Simulation summary

1. bare Cu(111), reaction SiMe3(NMe2) → C5H14NSi* + H* (by C-H scission; SiMe3(NMe2) = (dimethylamino)trimethylsilane), 0.88 nm² cell: RPBE//r2SCAN+rVV10 (remark: r2SCAN+rVV10 missed its lab check on barriers) activation barrier relative to the adsorbed state 0.61 eV, transition-state energy relative to the separated reactants 1.36 eV
2. pyrrole adsorbed on bare Cu2O(111), coverage 0.81 per nm², intact: r2SCAN+rVV10 (remark: the surface is metastable, as it has a lower form) adsorbate charge state from Bader charge analysis (net charge, electron gain negative) 0.12 e, vacuum level shift upon adsorption -0.76 eV
3. combined attack of H3PO4(aq) and H3O⁺(aq) that cleaves the Si–N bond in silicon nitride modeled as the cluster Si(NHSiH3)2(OH)-NHSiH3, extra explicit H2O: 3, etchant: 1 mol/L, preassociated, mechanism: associative: ωB97M-V/SMD//B3LYP-D4 (remark: this method missed its lab check) ΔE_el of the Si–N bond-breaking transition state TS3 vs. separated reactants -62.7 kJ mol⁻¹, ΔE_elec of the product complex vs. separated reactants -110.1 kJ mol⁻¹
4. clean (110) surface of molybdenum, reaction Mo(NMe2)4 → Mo(NMe2)3* + NMe2* (Mo(NMe2)4 = tetrakis(dimethylamido)molybdenum), 1.12 nm² supercell: RPBE//r2SCAN+rVV10 (remark: r2SCAN+rVV10 missed its lab check on barriers; a higher saddle may lie on the way; other bonds change too; the adsorbed molecule has a nearly broken bond) activation barrier relative to the adsorbed state -0.05 eV
5. In2Ba (Imma), r2SCAN-relaxed structure, a < b < c: DFT-HSE06 G/A (ballistic) across (001) 0.0983 ×10¹⁵ S/m², G/A (ballistic) across (100) 0.135 ×10¹⁵ S/m², G/A (ballistic) across (010) 0.0879 ×10¹⁵ S/m², G/A (ballistic) across (110) 0.128 ×10¹⁵ S/m², G/A (ballistic) across (101) 0.132 ×10¹⁵ S/m², G/A (ballistic) across (011) 0.0990 ×10¹⁵ S/m²
6. amorphous In-Ga-Zn oxide (In:Ga:Zn = 10:1:1), O atom (bonded to 2 In and 1 Ga; 2.38 Å from the defect) at an O vacancy holding two H (charge 0; as two H on metals; the missing O was bonded to 2 In, 1 Ga and 1 Zn; nearest metals Ga at 2.2 Å, Zn at 2.2 Å, In at 2.2 Å, In at 2.3 Å and In at 3.6 Å): HSE06 on r2SCAN geometries (remark: such values missed their lab check; a learned potential made the glass) ¹⁷O quadrupole coupling C_Q (eQV_zz/h) 3.95 MHz
7. the reaction Ni(acac)* → Ni* + acac* on Al/Ni-terminated NiAl(110) precovered with 12.8 Al per nm², 0.94 nm² cell, acac: acetylacetonate: harmonic transition-state theory on rev-vdW-DF2 (remark: this method missed its lab check on clean surfaces' barriers; an adsorbed state may be short-lived) log10 of the rate constant of the forward reaction in s⁻¹ at 200 °C 11.9, log10 of the rate constant of the forward reaction in s⁻¹ at 300 °C 12.1, log10 of the rate constant of the forward reaction in s⁻¹ at 400 °C 12.2
8. amorphous InGaZnO4 generated with a cooling rate of 270 K/ps, In atom (neighbours O at 2.16, 2.20, 2.21, 2.28 and 2.47 Å; H at 1.73 Å; nearest metal Zn at 2.81 Å; 1.73 Å from the defect) at an O vacancy holding two H (charge 0; as two H on metals; the missing O was bonded to 1 In, 1 Ga and 2 Zn; nearest metals Ga at 1.9 Å, Zn at 2.1 Å, Zn at 3.1 Å, In at 3.3 Å and In at 3.4 Å): DFT-r2SCAN (remark: such values missed their lab check, which had only other elements; a learned potential made the glass; includes a lasting rearrangement of the glass) C_Q(¹¹⁵In) -394 MHz, electric field gradient asymmetry parameter 0.76
9. cleavage of the Si–O bond by NH3 in water for the Si(OSiH3)2(OH)-OSiH3 cluster model of SiO2, microsolvated by 3 extra waters, 1 mol/L etchant, associative route: r2SCAN-D4/SMD//B3LYP-D4 (remark: this method missed its lab check) ΔG‡ at 25 °C (maximum rise in G from the reactants or any prior minimum) 100.9 kJ mol⁻¹, common logarithm of the transition-state theory (TST) rate per bond per second in 1 molar etchant at 25 °C -4.9
10. F2/fluorinated α-Al2O3(0001) (15.3 bridging F nm⁻²), adsorbed as the whole molecule, 0.73 per square nanometre: r2SCAN+rVV10 adsorbate charge state from Bader charge analysis (net charge, electron gain negative) 0.00 e, vacuum level shift upon adsorption 0.00 eV
11. the gas-phase dissociative electron attachment e⁻ + SiH3(Me-amd) → SiH3 + Me-amd⁻, Me-amd: N,N'-dimethylacetamidinato: r2SCAN-D4//ωB97X-D3(BJ) (remark: not checked against measurements) thermodynamic energy threshold E_thr at 0 K 1.98 eV
12. clean silicon (001) surface with a 2×1 reconstruction, reaction SiHCl(g) → SiHCl* (addition to dangling bonds; the Si atom bridges the two sites) at neighbouring atoms of two dimers in one row (bare Si and bare Si), 2.36 nm² surface cell: r2SCAN+rVV10 (remark: this method missed its lab check on barriers; a state with two lone dangling bonds may have a lower, spin-polarized form; no saddle was found) activation energy from the start of the reaction path 0.00 eV
13. oxidation by the HO2⁻ anion in water of the Ge-Si bond in a Ge(OSiH3)2(SiH3)-SiH3 cluster representing SiGe with a native oxide layer, with 3 more explicit water molecules and 1 mol dm⁻³ etchant, oxidation in more than one step, not the most favourable route found: LC-ωPBE-D3(BJ)/SMD//B3LYP-D4 (remark: this method missed its lab check; rough, as a constrained structure stands in for a saddle; ωB97M-V's barriers for Ge and SiGe are far above those from measured etch rates) ΔG‡ at 25 °C (maximum rise in G from the reactants or any prior minimum) 47.3 kJ mol⁻¹
14. Mg4BaGe3 (P4/mmm), at the r2SCAN equilibrium geometry: DFT-PBEsol G/A (ballistic) across (001) 0.0815 ×10¹⁵ S/m², G/A (ballistic) across (100) 0.111 ×10¹⁵ S/m², G/A (ballistic) across (110) 0.121 ×10¹⁵ S/m², G/A (ballistic) across (101) 0.112 ×10¹⁵ S/m², G/A (ballistic) across (111) 0.118 ×10¹⁵ S/m²
15. HCOOH on a-SiO2 with 2.1 OSiMe3 and 2.1 OH per nm², adsorbed as the whole molecule, 0.69 per square nanometre: r2SCAN+rVV10 (remark: distant slab atoms move, so it may depend on the cell's size; one small patch, and a learned potential made the glass; the surface is metastable, as it has a lower form; at best metastable, as a reacted form is lower in r2SCAN+rVV10) energy cost of deforming the surface to its adsorbed geometry 0.19 eV, energy cost of distorting the adsorbate from its free geometry to its adsorbed geometry 0.03 eV, interaction energy between the deformed adsorbate and the deformed surface -0.92 eV, change in nonlocal dispersion energy on adsorption -0.24 eV, ΔZPE_ads 0.05 eV, highest-frequency harmonic mode of the adsorbate 3426 cm-1
16. H⁺ fragment ion production via e⁻ + AlH3(PH3) → AlH2(PH3) + H⁺ + 2e⁻ in the gas phase: B2GP-PLYP-D3(BJ)//ωB97X-D3(BJ) (remark: not checked against measurements) thermodynamic energy threshold E_thr at 0 K 17.10 eV